EtCp* → cyclo[C(CH2CH2)CHCHCHCH]* + H* on Mo(110)
functional: RPBE//rev-vdW-DF2
remark: not checked against measurements
reaction energy with each species adsorbed separately: -0.12 eV

hydroxylated monoclinic HfO2(001) surface with a bridging OH density of 7.6 nm⁻², reaction O-H* + (O)2Hf(NEtMe)2* → (O)3Hf(NEtMe)* + HNEtMe (later ligand exchange; following O-H* + Hf(NEtMe)4 → O-Hf(NEtMe)3* + HNEtMe and then O-H* + O-Hf(NEtMe)3* → (O)2Hf(NEtMe)2* + HNEtMe; the grafted Hf is bonded to three O of the surface), cell cross-section 1.06 nm² parallel to the surface
functional: ωB97M-V//r²SCAN+rVV10
remark: not checked against measurements
reaction energy to infinitely separated products (best site among those sampled): 0.87 eV

amorphous Si3N4 with 4.3 NH2 and 4.3 NH per nm², reaction [C5H7O2]* + Mo(PhEt)2 → [C5H7O2]Mo(PhEt)* + PhEt (Mo(PhEt)2 = bis(ethylbenzene)molybdenum) at a full inhibitor layer of acetylacetone (enol) (bound by Hacac + NH2* → C5H7O2* + NH3; 3.4 per nm²), 1.16 nm² cell
functional: optB88-vdW//r²SCAN+rVV10
remark: not checked against measurements; its edge-sharing tetrahedra may be unusually reactive; its electronic state is in doubt; one patch of a glass that a learned potential made; the slab has a lower form
energy of the separated products relative to the separated reactants: 1.06 eV

reaction Rh(Cp)* + H* → Rh* + CpH* on Rh(211)
functional: r²SCAN+rVV10//rev-vdW-DF2
remark: this method puts whole depositions too far uphill; the slab's lower magnetic state isn't used
reaction energy with each species adsorbed separately: 0.52 eV

hydroxylated m-ZrO2(-111) surface (4.5 bridging OH/nm²), reaction BuSH → SBu* + H* (by S-H scission; BuSH = butanethiol), cell footprint 1.33 nm²
functional: rev-vdW-DF2//r²SCAN+rVV10
remark: not checked against measurements
energy of the adsorbed products relative to the separated reactants, with surface annealing: -1.16 eV

dissociation of adsorbed C2H4 into 2 adsorbed CH2 on the Si-terminated Mo5Si3(110) surface
functional: r²SCAN+rVV10//rev-vdW-DF2
remark: not checked against measurements
reaction energy with each species adsorbed separately: 0.23 eV

the reaction SiF4* → SiF3* + F* on Si-terminated tetragonal MoSi2(112) precovered with 7.3 Si per nm², 1.24 nm² cell
functional: r²SCAN+rVV10//rev-vdW-DF2
remark: not checked against measurements; the surface itself rearranges; the layer rearranges into a lower form than its reference; the search may have missed a lower arrangement of the layer
reaction energy with each species adsorbed separately: -0.90 eV

the reaction OCH(O)NCHO* → OCHNCHO* + O* on Cu(111)
functional: rev-vdW-DF2
remark: not checked against measurements
reaction energy with each species adsorbed separately: -0.49 eV

elementary step RuH2(PF3)* + * → RuH2* + PF3* on Ru(0001)
functional: optB88-vdW//rev-vdW-DF2
remark: this method puts whole depositions too far uphill
reaction energy with each species adsorbed separately: -0.40 eV

loss of a C atom from CCHCH2CCCHC* to the Ir(111) surface, leaving CHCCCH2CHC* + C*
functional: optB88-vdW//rev-vdW-DF2
remark: not checked against measurements
reaction energy with each species adsorbed separately: 0.13 eV

Ni(CH2CCH2)(a) → Ni(a) + CH2CCH2(a) on the NiSi2(111) surface terminated by Si
functional: RPBE//rev-vdW-DF2
remark: this method puts whole depositions too far uphill
reaction energy with each species adsorbed separately: -0.29 eV

reaction Al(EtCp)Cl* → Al(EtCp)* + Cl* on Al/Co-terminated CoAl(110)
functional: RPBE//rev-vdW-DF2
remark: this method puts whole depositions too far uphill
reaction energy with each species adsorbed separately: -0.27 eV

decomposition of surface-bound SiClF3 to SiClF2* and F* on Ru/Si-terminated CsCl-type RuSi (110)
functional: r²SCAN+rVV10//rev-vdW-DF2
remark: not checked against measurements
reaction energy with each species adsorbed separately: -0.50 eV

the reaction Ta(N(CH3)2)* → Ta* + N(CH3)2* on Al-terminated Al3Ta(110)
functional: r²SCAN+rVV10//rev-vdW-DF2
remark: this method puts whole depositions too far uphill
reaction energy with each species adsorbed separately: 0.59 eV

the reaction Al(N(CH3)2)2(Cp)* → Al(N(CH3)2)2* + (Cp)* on Al/Ni-terminated NiAl(110)
functional: rev-vdW-DF2
remark: this method puts whole depositions too far uphill
reaction energy with each species adsorbed separately: -0.05 eV

splitting of Ti(CH2)Cl3* into TiCl3* and CH2* on the C54-TiSi2(111) surface with silicon as the outermost layer
functional: RPBE//rev-vdW-DF2
remark: this method puts whole depositions too far uphill
reaction energy with each species adsorbed separately: -0.13 eV

elementary step CHNH* + * → CH* + NH* on W(110)
functional: optB88-vdW//rev-vdW-DF2
remark: not checked against measurements
reaction energy with each species adsorbed separately: -1.39 eV

sp²-bonded a-BN, reaction B-N + H2 → B-H + H-N of one molecule with one B-N bond, single typical site: bond length 1.44 Å, B under attack with 3 N neighbors, departing N with 3 B neighbors and angles to the bond of 110° and 119°
functional: rev-vdW-DF2 on r²SCAN+rVV10 geometries
remark: the same calculation in r2SCAN+rVV10 missed its lab check on reaction energies; the glass is a bond-switching model
reaction energy ΔE referenced to the isolated molecule and the bare glass, negative if favorable: 0.58 eV

hydrogenated amorphous silicon carbonitride (SiCN:H) with 39% H (modelled as Si36N22C28H54), reaction Si-N + CH3OH → Si-OCH3 + H-N of one molecule with one Si-N bond, at one 1.77 Å bond picked for a low transition state, with the attacked Si bonded to 2 N and 2 C, and the leaving N to 1 H and 2 Si at angles of 116° and 118° to the bond
functional: r²SCAN+rVV10
remark: this method missed its lab check on reaction energies; the glass is a bond-switching model; the attacked bond doesn't fully break
reaction energy ΔE referenced to the isolated molecule and the bare glass, negative if favorable: -0.80 eV

surface reaction Ti(C2H5)Br3* → Ti(C2H4)Br3* + H* on the Al-terminated γ-TiAl(110) surface
functional: RPBE//rev-vdW-DF2
remark: this method puts whole depositions too far uphill
reaction energy with each species adsorbed separately: 0.26 eV

the reaction CH3C(CH3)NCCH3* → CH3C(CH2)NCCH3* + H* on Si-terminated CoSi2(111)
functional: r²SCAN+rVV10//rev-vdW-DF2
remark: not checked against measurements
reaction energy with each species adsorbed separately: 0.03 eV

hydrogenated amorphous silicon carbide (a-SiC:H, 42 at.% H, Si40C44H60 cell), reaction Si-Si + HF → Si-F + H-Si of one molecule with one Si-Si bond, at one 2.47 Å Si–Si bond selected for a low-lying TS, attacked centre linked to 3 C and 1 Si, leaving centre to 3 C and 1 Si with its back bonds at 101°, 110° and 119° to that bond
functional: PBE0-D3(BJ) on r²SCAN+rVV10 geometries
remark: the same calculation in r2SCAN+rVV10 missed its lab check on reaction energies; the glass is a bond-switching model
reaction energy ΔE referenced to the isolated molecule and the bare glass, negative if favorable: -0.99 eV

Al(111) whose terrace holds 3.6 Cl atoms per nm², etch step *AlCl + *Cl → AlCl2(g) (the Al is an adatom, and takes Cl from the terrace), simulation cell with a 1.10 nm² cross-section parallel to the surface
functional: r²SCAN+rVV10
remark: not checked against measurements; another form of the site takes a further ligand with no barrier; other bonds change too; the open-shell product is less sure
energy of reaction with the products at infinite separation: 1.60 eV

H-loss step CH2CH* → C2H2* + H* on the ScSi(010) slab (Sc/Si-terminated, bulk cell edges c < a < b)
functional: optB88-vdW//rev-vdW-DF2
remark: not checked against measurements; the program warned about an electronic state
reaction energy with each species adsorbed separately: 0.15 eV

clean Si(001)-2x1, reaction H2O(g) → OH* + H* (dissociative adsorption; OH goes to the Si atom and H to the Ge atom) at neighbouring atoms of two dimers in one row (bare Si and bare Ge), cell cross-section 2.36 nm² parallel to the surface
functional: HSE06-D3(BJ)//r²SCAN+rVV10
remark: not checked against measurements; the path was followed in a higher electronic state
energy of the product relative to the separated reactants: -1.94 eV

*AlHCl2 → *AlHCl + *Cl on RuAl(100) (Al-terminated)
functional: rev-vdW-DF2
remark: this method puts whole depositions too far uphill
reaction energy with each species adsorbed separately: 0.38 eV

amorphous SiO2 with 4.1 OH per nm², reaction O-H* + HfCp(OMe)3 → O-Hf(OMe)3* + CpH (HfCp(OMe)3 = (cyclopentadienyl)trimethoxohafnium), 1.45 nm² cell
functional: ωB97M-V//r²SCAN+rVV10
remark: not checked against measurements; one patch of a glass that a learned potential made; the reference surface relaxed to a lower form; the slab has a lower form
reaction energy from the separated reactants to the adsorbed products: -1.75 eV
energy of the separated products relative to the separated reactants: -0.87 eV
by-product desorption energy: 0.88 eV

otherwise clean Si(001)-2×1, with one Sb atom in the nearest like top site that isn't bonded to the site, reaction H* + H* → H2(g) (recombinative desorption) at neighbouring atoms of two dimers in one row (Si-H and Si-H), 2.36 nm² cell
functional: r²SCAN+rVV10
remark: not checked against measurements; a bare dimer is flat rather than buckled in some state
E_rxn to fully separated products: 2.03 eV
reaction energy to the adsorbed products, before desorption: 2.15 eV

Cl-terminated Ge(111), reaction Ge2H6(g) + Cl* → GeH3* + GeH3Cl(g) (exchange with a surface group; the two bonds swap partners) at a surface Ge atom, cell cross-section 1.25 nm² parallel to the surface
functional: rev-vdW-DF2//r²SCAN+rVV10
remark: not checked against measurements
overall reaction energy, from separated reactants to separated products: -0.38 eV

otherwise uncovered Si(001)-2×1 surface, one C atom buried just below the reacting site, reaction SiH3* → SiH2* + H* (decomposition of an adsorbed fragment; the group's H moves to a surface Si atom that is three or more bonds from its site, and its Si atom bonds to a surface Si atom that is two bonds from its site) at the two atoms of one dimer (Si-SiH3 and Si-H), cell cross-section 2.36 nm² parallel to the surface
functional: HSE06-D3(BJ)//r²SCAN+rVV10
remark: not checked against measurements; a state with two lone dangling bonds may have a lower, spin-polarized form
reaction energy: -1.20 eV

Si(110) slab with one H adsorbed on each Si atom of the top layer, reaction Si-H* + PCl3 → Si-Cl* + PHCl2, cell footprint 1.25 nm²
functional: HSE06-D3(BJ)//r²SCAN+rVV10
remark: not checked against measurements
reaction energy from the separated reactants to the adsorbed products: -1.00 eV
energy of the separated products relative to the separated reactants: -0.66 eV
by-product desorption energy: 0.34 eV

elementary step HCO* → CO* + H* at the Co/Si-terminated (100) surface of CoSi
functional: RPBE//rev-vdW-DF2
remark: not checked against measurements
reaction energy with each species adsorbed separately: -0.90 eV